Computed values

compound	symmetry	case	functional	remark	result
tetragonal BaIn$_{2}$Ir$_{4}$Sn$_{4}$(001) surface	#121	9.6 Å film	optPBE-vdW	-	calculated E$_{gap}$ 0.0 eV
tetragonal Ag$_{2}$CdGeS$_{4}$(100) surface	#121	11.2 Å film	r²SCAN	-	electron affinity (EA) 5.1 eV
orthorhombic ordered Sn$_{0.5}$Ge$_{0.5}$O$_{2}$(001) surface	#47	9.8 Å film	HISS	doubtful: it includes the strain energy of another functional's geometry	E$_{surf}$ 1.3 J/m²
rhombohedral Al$_{2}$B$_{3}$P$_{4}$As(11-20) surface	#160	6.9 Å film	r²SCAN	-	ionization energy 5.6 eV
orthorhombic Tl$_{2}$HgSe$_{2}$(010) surface	#55	11.4 Å film	HISS	-	calculated E$_{gap}$ 1.7 eV
orthorhombic MgSc$_{2}$SnSi	#26	-	r²SCAN	-	optical reflectance for 589 nm light 50.75 %; refractive index at a wavelength of 589 nm 3.124; optical extinction coefficient at a wavelength of 589 nm 2.892; refractive index at a wavelength of 193 nm 1.343; optical extinction coefficient at a wavelength of 193 nm 2.432
tetragonal Ag$_{2}$Cu$_{3}$	#84	Mn$_{Cu}$ (next to 6 Ag and 6 Cu), 1 in 18	LDA	-	DOS within ~0.4 eV of E$_{F}$ 0.307 states/eV per atom; spin polarization near the Fermi level -10.41 %; total magnetic moment per cell 3.946 μ_B; largest atomic spin magnetic moment 3.834 μ_B
orthorhombic CaRuO$_{3}$ (calcium ruthenium trioxide)	#62	(001) facet, 10.6 Å film	MACE-MPA-0 (machine-learned potential)	-	E$_{surf}$ 1.2 J/m²
orthorhombic Np (neptunium)	#62	(001) facet, 8.3 Å film	PET-OMat-S (machine-learned potential)	-	E$_{surf}$ 2.0 J/m²
cubic CrAl$_{7}$	#225	v$_{Al}$[0] (next to 10 Al and 2 Cr), 32-atom cell	revTPSS	-	DOS within ~0.4 eV of E$_{F}$ 0.462 states/eV per atom; spin polarization near the Fermi level 8.98 %; largest atomic spin magnetic moment 2.997 μ_B
cubic La$_{2}$RuPd	#225	v$_{Ru}$[0], 32-atom cell, from the pure elements	r²SCAN	-	E$_{f}$ -0.1 eV
Cs2Cd2SPo2	C2/m	(010) surface, 7.1 Å film	BLYP	-	ionization energy 3.8 eV